DFT results

At the OFR2 level, HfMoSe4 (space group C2/m) shows a total magnetic moment per atom of 0.00 Bohr magnetons per atom.

At the LAK level, Ti3RuCN3 (space group Pmm2) (remark: doubtful: it includes the strain energy of another functional's geometry) shows an E_f of -1.17 eV atom⁻¹.

At the AFQMC level, zinc-blende GaSb (space group F-43m) shows a cell volume per atom of 28.1 Å³/atom.

At the DFT-PBEsol level, In2Al2PSb2As (space group Pmm2) shows a bulk modulus of 57 GPa.

According to DFT-r2SCAN, Al2SeSTe (space group Cc) (remark: doubtful) has an electron effective mass m* of 0.45 m_0.

At the MACE-MPA-0 (machine-learned potential) level, Sc2NiIn (space group P4/mmm) shows a lowest optical-branch frequency at the BZ center (negative for an imaginary mode) of 94.87 cm⁻¹.

At the DFT-PBEsol level, V4ZnAlC2 (space group P-6m2) shows a cell volume per atom of 11.7 Å³/atom.

According to PET-OMat-S (machine-learned potential), Ga2B6N5P3 (space group P3m1) (remark: without LO-TO splitting) has a highest Γ-point phonon frequency of 1044 cm⁻¹.

At the MS-PBEl level, Mg4IrAgSn2 (space group P-6m2) shows a cell volume per atom of 20.2 Å³/atom.

According to DFT-r2SCAN, NiAlSb (space group F-43m) has a lattice parameter a of 5.915 Å, a density of 6.659 g/cm^3 and an average nearest-neighbour interatomic distance of 2.561 Å.

According to PET-OMAD-S (machine-learned potential), Mg2Zn3S4Te (space group R3m) has an elastic stiffness coefficient c44 of 14.78 GPa, a ν_VRH of 0.340, a v_L (polycrystal) of 4.822 km/s, a polycrystalline shear wave velocity of 2.375 km/s and a Debye temperature (elastic) of 282.5 K.

According to DFT-PBEsol, BaSrNCl (space group R3m) has a cell volume per atom of 24.5 Å³/atom.